Computed values

According to DFT-HSE06, the neutral V_In defect (site 1 of 4) in In4Ga2P5As [Cm] (36-atom supercell, elemental reference states) (remark: doubtful: it includes the strain energy of another functional's geometry) has a defect formation enthalpy ΔHf of 4.23 eV.
At the DFT-r2SCAN level, the neutral V_Al defect (site 1 of 2) in CdAl2SnO6 [R3] (40-atom supercell, elemental reference states) shows a defect formation enthalpy ΔHf of 12.21 eV.
At the DFT-r2SCAN level, the neutral Al_Pt defect in CaPtPdAl2 [P4/nmm] (40-atom supercell, elemental reference states) shows a defect formation enthalpy ΔHf of 2.58 eV.
According to mBEEF, the neutral Sb_i defect in Al5P3Sb2 [Imm2] (50-atom supercell, elemental reference states) (remark: doubtful: it includes the strain energy of another functional's geometry) has a defect formation enthalpy ΔHf of 4.13 eV.
According to SevenNet-l3i5 (machine-learned potential), the neutral V_Fe defect in CrFe2Pt9 [P4/mmm] (48-atom supercell, elemental reference states) (remark: not the ground state) has a defect formation enthalpy ΔHf of 1.33 eV.
At the PET-OMat-S (machine-learned potential) level, the neutral Ga_Al defect (site 1 of 3) in In2Ga2Al3N7 [Cm] (28-atom supercell, elemental reference states) shows a defect formation enthalpy ΔHf of 1.93 eV.
According to r2SCAN+rVV10, the neutral Cu_Te defect in Cu3VSe2Te2 [Cmm2] (32-atom supercell, elemental reference states) (remark: doubtful: it includes the strain energy of another functional's geometry) has a defect formation enthalpy ΔHf of 3.61 eV.
At the r2SCAN+rVV10 level, the neutral V_Y defect (site 1 of 2) in sodium yttrium oxide (NaYO2) [C2/c] (32-atom supercell, elemental reference states) shows a defect formation enthalpy ΔHf of 13.92 eV.
According to DFT-HSE06, the neutral V_Sc defect (next to 2 S and 2 Zn) in Sc4ZnS2 [Cmcm] (28-atom supercell, elemental reference states) (remark: doubtful: it includes the strain energy of another functional's geometry) has a defect formation enthalpy ΔHf of 2.59 eV.
According to DFT-PBEsol, a neutral B vacancy in Ba2SrB2O6 [C2/m] (33-atom cell, from the pure elements) has a defect formation enthalpy ΔHf of 10.74 eV.
According to PET-OMat-S (machine-learned potential), a neutral Mo vacancy in MoCo3 [I4/mmm] (32-atom cell, Mo-rich) has a defect formation enthalpy ΔHf of 2.75 eV.
According to DFT-PBEsol, the neutral V_Sc defect in Sc2Se [P-3m1] (supercell of 27 atoms, under selenium-rich conditions) has a defect formation enthalpy ΔHf of 0.36 eV.
At the DFT-HSE06 level, the neutral Li_i defect in Sn3Br2I4 [P-3m1] (36-atom supercell, elemental reference states) (remark: doubtful: it includes the strain energy of another functional's geometry) shows a defect formation enthalpy ΔHf of -0.23 eV.
According to optB88-vdW, a neutral Hf vacancy in Hf2AlN [R-3m] (28-atom cell, from the pure elements) (remark: doubtful: it includes the strain energy of another functional's geometry) has a defect formation enthalpy ΔHf of 2.44 eV.
At the r2SCAN+rVV10 level, a neutral Pb vacancy (site 2 of 3) in MgPb3Se2Te2 [R3m] (32-atom cell, from the pure elements) shows a defect formation enthalpy ΔHf of 2.22 eV.
According to DFT (LDA), the neutral V_Ta defect (site 2 of 2) in HfTa3C4 [Cmmm] (32-atom supercell, elemental reference states) (remark: doubtful: it includes the strain energy of another functional's geometry) has a defect formation enthalpy ΔHf of 5.91 eV.
According to PET-OMat-S (machine-learned potential), the neutral V_As defect (7-fold site) in HfZrTiPdNi3As4 [P1] (33-atom supercell, elemental reference states) has a defect formation enthalpy ΔHf of 3.18 eV.
At the DFT-PBEsol level, a neutral Ge vacancy (site 3 of 4) in Pt4Ni4Ge5Si3 [Cm] (32-atom cell, from the pure elements) shows a defect formation enthalpy ΔHf of 1.35 eV.
According to rVV10, the neutral Te_Se defect (site 1 of 2) in PtSeTe [P-3m1] (36-atom supercell, elemental reference states) has a defect formation enthalpy ΔHf of 0.06 eV.
According to r2SCAN+rVV10, the neutral V_Mg defect (site 2 of 7) in Mg14NiSn [Amm2] (32-atom supercell, elemental reference states) has a defect formation enthalpy ΔHf of 0.90 eV.
At the DFT-r2SCAN level, the neutral V_Ru defect in Zr5Ru [P4/mmm] (supercell of 24 atoms, under zirconium-rich conditions) shows a defect formation enthalpy ΔHf of 0.81 eV.
According to DFT-r2SCAN, the neutral V_Pd defect (next to 12 Pd) in TaPd7 [C2/m] (supercell of 32 atoms, under palladium-rich conditions) has a defect formation enthalpy ΔHf of 1.48 eV.
According to DFT-PBEsol, a neutral Sc-on-Rh antisite (site 1 of 3) in La2ScRh4P3 [P-4m2] (30-atom cell, from the pure elements) has a defect formation enthalpy ΔHf of 0.17 eV.
According to DFT-PBEsol, the neutral N_i defect in SrPd12 [Immm] (supercell of 26 atoms, under palladium-rich conditions) has a defect formation enthalpy ΔHf of 0.71 eV.
At the DFT (LDA) level, the neutral Ga_Al defect (site 3 of 3) in In3Ga2Al3P8 [Pm] (32-atom supercell, elemental reference states) (remark: doubtful: it includes the strain energy of another functional's geometry) shows a defect formation enthalpy ΔHf of 0.43 eV.
At the DFT-HSE06 level, the neutral Vac_N defect (5-fold site) in Ba2VN3 [Cmcm] (36-atom supercell, elemental reference states) (remark: doubtful: it includes the strain energy of another functional's geometry) shows a defect formation enthalpy ΔHf of 2.36 eV.
At the DFT-r2SCAN level, the neutral V_Cd defect (site 2 of 4) in Cd5Hg3Te8 [P-4] (32-atom supercell, elemental reference states) shows a defect formation enthalpy ΔHf of 2.69 eV.
According to DFT-PBEsol, the neutral V_S defect in BaAg2GeS4 [I222] (32-atom supercell, elemental reference states) has a defect formation enthalpy ΔHf of 1.66 eV.
At the r2SCAN+SOC level, the neutral Zr_Al defect in ZrGa2Al [I-4m2] (36-atom supercell, elemental reference states) shows a defect formation enthalpy ΔHf of 0.97 eV.
At the DFT-r2SCAN level, the neutral Ti_Ge defect in Ti6PtGe2 [P-62m] (27-atom supercell, elemental reference states) shows a defect formation enthalpy ΔHf of 2.30 eV.
At the DFT-r2SCAN level, the neutral B_i defect in Ca3AuIn3Ge2 [P31m] (27-atom supercell, elemental reference states) shows a defect formation enthalpy ΔHf of 3.04 eV.
According to r2SCAN+rVV10, the neutral Te_Pb defect (site 1 of 5) in Pb4Se3Te [C2/m] (32-atom supercell, elemental reference states) has a defect formation enthalpy ΔHf of 2.22 eV.